* zircon-type ZrSiO4, substitutional Cu on the Zr site, with the pure elements as reservoirs: DFT-HSE06 (remark: a hybrid suits this metal reservoir poorly; not checked against measurements) formation energy with the Fermi level at midgap 10.11 eV, most stable charge state with the Fermi level at midgap -2 e, formation energy at the VBM for charge state +1 12.98 eV, formation energy at the VBM for charge state -1 15.10 eV, formation energy at the VBM for charge state -2 16.56 eV, formation energy at the VBM for charge state -3 21.51 eV
* rhombohedral perovskite lanthanum aluminum oxide, substitutional Li on the Al site, with the pure elements as reservoirs: r2SCAN with HSE06 band edges (remark: not checked against measurements) formation energy with the Fermi level at midgap 4.00 eV, most stable charge state with the Fermi level at midgap -2 e
* zinc-blende ZnS [F-43m], interstitial Na, with the pure elements as reservoirs: r2SCAN with HSE06 band edges (remark: a lower state may be missing; not checked against measurements) formation energy with the Fermi level at midgap 0.31 eV, most stable charge state with the Fermi level at midgap 1 e
* Al2SbAs [P-4m2], Te on Sb's site, an ordered alloy, with the pure elements as reservoirs: DFT-HSE06 (remark: not checked against measurements) formation energy with the Fermi level at midgap -0.39 eV, most stable charge state with the Fermi level at midgap 1 e, formation energy at the VBM for charge state +1 -1.06 eV
* ferroelectric lithium metatantalate, substitutional Ba on the Ta site, with the pure elements as reservoirs: r2SCAN with HSE06 band edges (remark: not converged with the cell's size; not checked against measurements) formation energy with the Fermi level at midgap 7.37 eV, most stable charge state with the Fermi level at midgap -3 e
* YAl3N4 [Cm, No. 8], substitutional Li on the Y site, an ordered alloy, with the pure elements as reservoirs: r2SCAN with HSE06 band edges (remark: not converged with the cell's size; not checked against measurements) formation energy with the Fermi level at midgap 3.08 eV, most stable charge state with the Fermi level at midgap 0.00 e
* Zn4SeS3 [P-43m], interstitial Ar, an ordered alloy, with the pure elements as reservoirs: r2SCAN with HSE06 band edges (remark: a lower state may be missing; not checked against measurements) formation energy with the Fermi level at midgap 4.57 eV, most stable charge state with the Fermi level at midgap 0.00 e
* MgZn3Se4 [P-43m], Cd on Zn's site, an ordered alloy, with the pure elements as reservoirs: rev-vdW-DF2 with HSE06 band edges (remark: not checked against measurements) formation energy with the Fermi level at midgap 0.31 eV, most stable charge state with the Fermi level at midgap 0.00 e
* Mg3CdTe4 [P-43m], W on Mg's site, an ordered alloy, with the pure elements as reservoirs: r2SCAN+rVV10 with HSE06 band edges (remark: not checked against measurements) formation energy with the Fermi level at midgap 5.52 eV, most stable charge state with the Fermi level at midgap 1 e
* InAlP2 [P-4m2], Ir on Al's site, with the pure elements as reservoirs: r2SCAN with HSE06 band edges (remark: a lower state may be missing; not checked against measurements) formation energy with the Fermi level at midgap 2.40 eV, most stable charge state with the Fermi level at midgap 0.00 e
* BiSbTe3 [P2/m, No. 10], substitutional Zn on the Sb site, an ordered alloy, with the pure elements as reservoirs: rev-vdW-DF2 with HSE06 band edges (remark: an unsure finite-size correction; not checked against measurements) formation energy with the Fermi level at midgap -0.12 eV, most stable charge state with the Fermi level at midgap -1 e
* Ge4SeS3 [P-1, No. 2], substitutional Si on the S site, an ordered alloy, on the 2i site with 3 Ge neighbours at a mean 2.44 Å, with the pure elements as reservoirs: DFT-HSE06 (remark: not checked against measurements) formation energy with the Fermi level at midgap 2.37 eV, most stable charge state with the Fermi level at midgap -2 e, formation energy at the VBM for charge state +4 1.72 eV, formation energy at the VBM for charge state +2 1.94 eV, formation energy at the VBM for charge state +1 2.27 eV, formation energy at the VBM for charge state 0 2.63 eV
* 3R-molybdenum(IV) sulfide [R3m, No. 160], interstitial Ar atom, with the pure elements as reservoirs: r2SCAN+rVV10 with HSE06 band edges (remark: a lower state may be missing; not converged with the cell's size; not checked against measurements) formation energy with the Fermi level at midgap 4.15 eV, most stable charge state with the Fermi level at midgap 0.00 e
* GaAl7N8 [Cm, No. 8], substitutional Ca on the Al site, an ordered alloy, on the 2a site with 4 N neighbours at a mean 1.90 Å, with the pure elements as reservoirs: r2SCAN with HSE06 band edges (remark: not converged with the cell's size; not checked against measurements) formation energy with the Fermi level at midgap 3.15 eV, most stable charge state with the Fermi level at midgap -1 e
* InAl3P4 [P-43m, No. 215], substitutional Rh on the In site, an ordered alloy, with the pure elements as reservoirs: rev-vdW-DF2 with HSE06 band edges (remark: not checked against measurements) formation energy with the Fermi level at midgap 1.61 eV, most stable charge state with the Fermi level at midgap 0.00 e
* rhombohedral antimony tritelluride, interstitial Mn atom, with the pure elements as reservoirs: r2SCAN+rVV10 with HSE06 band edges (remark: an unsure finite-size correction; a lower state may be missing; not checked against measurements) formation energy with the Fermi level at midgap 0.07 eV, most stable charge state with the Fermi level at midgap 2 e
* Al8SbAs7 [F-43m], In on Al's site, an ordered alloy, on the 16e site with 4 As neighbours at a mean 2.48 Å, with the pure elements as reservoirs: r2SCAN with HSE06 band edges (remark: not checked against measurements) formation energy with the Fermi level at midgap 0.44 eV, most stable charge state with the Fermi level at midgap 0.00 e
* 1T-HfS2 [P-3m1], Pd on Hf's site, with the pure elements as reservoirs: rev-vdW-DF2 with HSE06 band edges (remark: not checked against measurements) formation energy with the Fermi level at midgap 4.85 eV, most stable charge state with the Fermi level at midgap 0.00 e
* MgZn7Se8 [F-43m], Cu on Zn's site, an ordered alloy, on the 4b site with 4 Se neighbours at a mean 2.47 Å, with the pure elements as reservoirs: rev-vdW-DF2 with HSE06 band edges (remark: not checked against measurements) formation energy with the Fermi level at midgap 1.44 eV, most stable charge state with the Fermi level at midgap -1 e
* trigonal lithium metaniobate, substitutional Ca on the Nb site, with the pure elements as reservoirs: rev-vdW-DF2 with HSE06 band edges (remark: not checked against measurements) formation energy with the Fermi level at midgap 3.91 eV, most stable charge state with the Fermi level at midgap -3 e
* Ge4Se3S [P-1], Ta on Ge's site, an ordered alloy, on the 2i site with 1 S + 2 Se neighbours at a mean 2.53 Å, in the growth that favours it most, with chemical potentials relative to the elements of -2.44 eV for Ta and 0 eV for Ge: r2SCAN+rVV10 with HSE06 band edges (remark: not checked against measurements) formation energy with the Fermi level at midgap 3.18 eV
* ScAl7N8 [Cm, No. 8], substitutional Ce on the Sc site, an ordered alloy, with the pure elements as reservoirs: rev-vdW-DF2 with HSE06 band edges (remark: not checked against measurements) formation energy with the Fermi level at midgap 2.83 eV, most stable charge state with the Fermi level at midgap 1 e
* MgZnO2 [Pmc2_1, No. 26], substitutional N on the O site, an ordered alloy, on the 2a site with 2 Mg + 2 Zn neighbours at a mean 1.98 Å, with the pure elements as reservoirs: DFT-HSE06 (remark: not checked against measurements) formation energy with the Fermi level at midgap 5.46 eV, most stable charge state with the Fermi level at midgap 0.00 e, formation energy at the VBM for charge state +3 2.60 eV, formation energy at the VBM for charge state 0 5.46 eV, formation energy at the VBM for charge state -1 7.82 eV
* tritantalum pentanitride [Cmcm, No. 63], interstitial K atom, with the pure elements as reservoirs: rev-vdW-DF2 with HSE06 band edges (remark: a lower state may be missing; not checked against measurements) formation energy with the Fermi level at midgap -0.01 eV, most stable charge state with the Fermi level at midgap 1 e